We ran vdW-DF on CaPd2As2 in #139 (remark: doubtful: it includes the strain energy of another functional's geometry) and found that its formation energy per atom is -0.59 eV per atom. When ordered W0.5Mo0.5VO5 in #81 is calculated with PBE+D3(BJ), the formation energy per atom is -2.13 eV per atom.